## MgMoF5 (space group C2/c, monoclinic), V(F)^{0} defect (site 3 of 3), 28-site supercell, all Δμ = 0 relative to the elemental phases
DFT (PBEsol) results
remark: not the ground state
formation energy: 5.6 eV

## IrAg2CuAl4 (space group P3m1, trigonal), Ir(Al)^{0} defect (next to 3 Ir), 32-site supercell, all Δμ = 0 relative to the elemental phases
HSE06 hybrid DFT results
remark: doubtful: it includes the strain energy of another functional's geometry
formation energy: 1.4 eV

## ScAl2Si (space group P4/mmm, tetragonal), In(Al) defect, substitution level 1/16
HSE06 hybrid DFT results
density of states within about 0.4 eV of the Fermi level: 0.326 states/eV per atom

## Hf4Ru5Sn (space group P4/mmm, tetragonal), (110) slab, 9.1 Å slab
r2SCAN+SOC results
work function: 4.4 eV

## Zn3STe2 (space group C222, orthorhombic), Te(Zn)^{0} defect (next to 2 S and 2 Te), 24-site supercell, all Δμ = 0 relative to the elemental phases
r2SCAN+rVV10 results
formation energy: 2.4 eV

## Ga6P3As2Sb (space group Cm, monoclinic), V(As)^{0} defect (site 1 of 2), 36-site supercell, all Δμ = 0 relative to the elemental phases
r2SCAN meta-GGA results
remark: doubtful
formation energy: 3.0 eV

## AlGeTe3, V(Ge)^{0} defect in a sheet, 40-site supercell, all Δμ = 0 relative to the elemental phases
MACE-MPA-0+D3(BJ) (machine-learned potential) results
formation energy: 0.7 eV

## ZrTe, (110) film, thickness ≈ 10 Å, S substituted for the outermost Te
HSE06 hybrid DFT results
work function: 3.5 eV

## FeRhPdZn (space group F-43m, cubic), (110) slab, 8.4 Å slab
HSE06 hybrid DFT results
remark: doubtful
spin polarisation near the Fermi level: -14.51 %

## La6Co2Pd (space group P-31m), (11-20) surface, 13.9 Å film
SG4 results
remark: doubtful: it includes the strain energy of another functional's geometry
surface energy: 0.9 J/m2

## Hf2TaMoNb2 (space group Imma, orthorhombic)
r2SCAN meta-GGA results
density of states within about 0.4 eV of the Fermi level: 1.226 states/eV per atom
energy of mixing from HfTaNb and HfMoNb in the P4/nmm structure: 17.94 meV/atom

## Ca2CdSb2 (space group Cmc21, orthorhombic), (100) slab, 9.2 Å slab
HSE06 hybrid DFT results
calculated band gap: 1.1 eV